{"compound": "ZrAgIn", "space_group": "P63/mmc, hexagonal", "method": "rev-vdW-DF2", "DOS within ~0.2 eV of E_F [states/eV per atom]": 0.779}
{"compound": "Si2CGe", "space_group": "Pmm2, orthorhombic", "system": "uniaxial [010] strain of -2.25%, laterally clamped", "method": "DFT-r2SCAN", "DOS within ~0.2 eV of E_F [states/eV per atom]": 0.053, "ΔE vs. the undeformed cell [meV per atom]": 5.861, "uniaxial normal stress (compression negative) [GPa]": -5.526}
{"compound": "Rh3PdGa2", "space_group": "P-3m1, trigonal", "method": "DFT (LDA)", "DOS within ~0.2 eV of E_F [states/eV per atom]": 0.665}
{"compound": "NbRuCuAl", "space_group": "F-43m, cubic", "method": "DFT-HSE06", "DOS within ~0.2 eV of E_F [states/eV per atom]": 0.713, "average band velocity magnitude at E_F [10⁵ m/s]": 3.479}
{"compound": "LiPdP", "space_group": "F-43m, cubic", "method": "SCAN", "DOS within ~0.2 eV of E_F [states/eV per atom]": 0.502, "average band velocity magnitude at E_F [10⁵ m/s]": 7.487}
{"compound": "ordered Hf0.75Ti0.25C", "space_group": "P4/mmm, tetragonal", "method": "SCAN", "DOS within ~0.2 eV of E_F [states/eV per atom]": 0.129}
{"compound": "CaTaIr", "space_group": "P4/nmm, tetragonal", "system": "same cell size and shape as CaHfIr", "method": "DFT-PBEsol", "DOS within ~0.2 eV of E_F [states/eV per atom]": 0.656, "isotropically averaged Drude plasma energy [eV]": 3.885, "ab-plane unscreened plasma frequency [eV]": 4.569, "Drude ħω_p (c-axis component) [eV]": 1.876, "directionally averaged resistivity–mean free path product [10⁻¹⁶ Ω m²]": 15.97, "(ρλ)_ab [10⁻¹⁶ Ω m²]": 11.50}
{"compound": "InGa3P3Sb", "space_group": "R3m, rhombohedral", "method": "DFT (LDA)", "DOS within ~0.2 eV of E_F [states/eV per atom]": 0.136}